1. reaction Si2H6* → 2 SiH3* on Ni/Si-terminated NiSi(111) precovered with 1.3 iPr-amd per nm², 1.54 nm² cell, iPr-amd: N,N'-diisopropylacetamidinate: harmonic transition-state theory on optB88-vdW//rev-vdW-DF2 (remark: the same calculation in rev-vdW-DF2 missed its lab check on clean surfaces' barriers; any barrier to entering the layer is left out) log10 of the reactive uptake coefficient at 300 °C, excluding site blocking by the layer -6.9
2. the reaction Ru(CH2CHCHCH2)(CO)3* → Ru(CH2CHCHCH2)(CO)2* + CO* on Ru(0001) precovered with 1.9 CH2CHCHCH2 per nm², 1.59 nm² cell: harmonic transition-state theory on optB88-vdW//rev-vdW-DF2 (remark: the same calculation in rev-vdW-DF2 missed its lab check on clean surfaces' barriers; may be too fast, as any rise to the separated fragments isn't counted) log10 of the reactive uptake coefficient at 300 °C, excluding site blocking by the layer 0.0
3. (CH3)3CNH2* decomposition to CH3C(CH2)(CH3)NH2* and H* on the (111) face of rhodium carrying 1.9 acetylacetonate groups per square nanometer, 1.57 nm² cell, acac: acetylacetonate: harmonic transition-state theory on RPBE//rev-vdW-DF2 (remark: any barrier to entering the layer is left out; may be too fast, as any rise to the separated fragments isn't counted) log10 of the reactive uptake coefficient at 300 °C, excluding site blocking by the layer -14.0
4. the reaction Sc(Me-amd)Cp2* → Sc(CH3NC(CH3)NCH2)Cp2* + H* on Al/Sc-terminated Al3Sc(111) precovered with 2.0 (Cp) per nm², 2.03 nm² cell, Me-amd: N,N'-dimethylacetamidinate: harmonic transition-state theory on rev-vdW-DF2 (remark: this method missed its lab check on clean surfaces' barriers; any barrier to entering the layer is left out; may be too fast, as any rise to the separated fragments isn't counted) log10 of the reactive uptake coefficient at 300 °C, excluding site blocking by the layer -6.9
5. reaction Ir(CH2CHCHCH2)(Cp)* → Ir(cyclo[CCHCHCHCH])(CH2CHCHCH2)* + H* on Ir(111) precovered with 7.4 O per nm², 1.61 nm² cell: harmonic transition-state theory on optB88-vdW//rev-vdW-DF2 (remark: the same calculation in rev-vdW-DF2 missed its lab check on clean surfaces' barriers; any barrier to entering the layer is left out; may be too fast, as any rise to the separated fragments isn't counted) log10 of the reactive uptake coefficient at 300 °C, excluding site blocking by the layer 0.0
6. the reaction WCl5* → WCl4* + Cl* on Si-terminated tetragonal WSi2(112) precovered with 5.6 I per nm², 1.24 nm² cell: harmonic transition-state theory on optB88-vdW//rev-vdW-DF2 (remark: the same calculation in rev-vdW-DF2 missed its lab check on clean surfaces' barriers; the layer has a lower arrangement that the search missed; the surface itself rearranges; the layer rearranges into a higher form than its reference, and a lower one may exist; may include a further rebuilding of the surface; any barrier to entering the layer is left out; may be too fast, as any rise to the separated fragments isn't counted) log10 of the reactive uptake coefficient at 300 °C, excluding site blocking by the layer -2.1
7. dissociation step *HCOOH → *HCO + *OH on O/Mo(110) with 10.7 O atoms per nm² already on the surface, 1.12 nm² cell: harmonic transition-state theory on RPBE//rev-vdW-DF2 (remark: the layer has a lower arrangement that the search missed; the barrier may be far too high, as the path may not begin at the reactant's lowest pose; counts from the reactant's rearranged layer; the top may be too high, as its layer is in a higher form than the reactant's; any barrier to entering the layer is left out) log10 of the reactive uptake coefficient at 300 °C, excluding site blocking by the layer -9.7
8. reaction Pt(CH3)2(CO)2* → Pt(CH3)(CO)2* + CH3* on Si-terminated PtSi(011) (axes b < a < c) precovered with 3.8 CH3 per nm², 1.58 nm² cell: harmonic transition-state theory on RPBE//rev-vdW-DF2 (remark: may be too fast, as any rise to the separated fragments isn't counted) log10 of the reactive uptake coefficient at 300 °C, excluding site blocking by the layer -12.1
9. MoOCl4* → MoCl4* + O* on I-precovered, Si-terminated tetragonal MoSi2(112) (5.6 I/nm²), 1.24 nm² cell: harmonic transition-state theory on optB88-vdW//rev-vdW-DF2 (remark: the same calculation in rev-vdW-DF2 missed its lab check on clean surfaces' barriers; the barrier may be too high, as the path starts above the reactants' lowest state; the surface itself rearranges; the layer rearranges into a higher form than its reference, and a lower one may exist; the search may have missed a lower arrangement of the layer; any barrier to entering the layer is left out; may be too fast, as any rise to the separated fragments isn't counted) log10 of the reactive uptake coefficient at 300 °C, excluding site blocking by the layer -6.5
10. dissociation of adsorbed SiH3N(CH3)2 into adsorbed SiH2N(CH3)2 and H on the Cl-covered, Si-terminated TaSi2(10-12) surface (7.9 Cl nm⁻²), 1.53 nm² cell: harmonic transition-state theory on rev-vdW-DF2 (remark: this method missed its lab check on clean surfaces' barriers; the layer has a lower arrangement that the search missed; the surface itself rearranges; the layer rearranges into a higher form than its reference, and a lower one may exist; may include a further rebuilding of the surface; any barrier to entering the layer is left out; may be too fast, as any rise to the separated fragments isn't counted) log10 of the reactive uptake coefficient at 300 °C, excluding site blocking by the layer -2.0
11. the reaction Ru(CO)4* → Ru(CO)3* + CO* on Ru/Si-terminated CsCl-type RuSi(110) precovered with 16.5 Ru per nm², 0.97 nm² cell: harmonic transition-state theory on optB88-vdW//rev-vdW-DF2 (remark: the same calculation in rev-vdW-DF2 missed its lab check on clean surfaces' barriers; the program warned about an electronic state; may be too fast, as any rise to the separated fragments isn't counted) log10 of the reactive sticking coefficient at 300 °C 0.0
12. the reaction Ru(EtCp)2* → Ru(cyclo[C(CHCH3)CHCHCHCH])(EtCp)* + H* on Al-terminated RuAl(100) precovered with 22.3 Ru per nm², 1.61 nm² cell: harmonic transition-state theory on r2SCAN+rVV10//rev-vdW-DF2 (remark: the same calculation in rev-vdW-DF2 missed its lab check on clean surfaces' barriers; may include the slab's own magnetism; the search may have missed a lower arrangement of the layer; may be too fast, as any rise to the separated fragments isn't counted) log10 of the reactive sticking coefficient at 300 °C 0.0